Computed values

With r²SCAN, we obtain for Tl5Nb2S4Br9 (Immm, #71) a theoretical largest spacing between adjacent energy levels near the Fermi level of 1.956 eV and a theoretical E_LUMO − E_HOMO of 1.956 eV.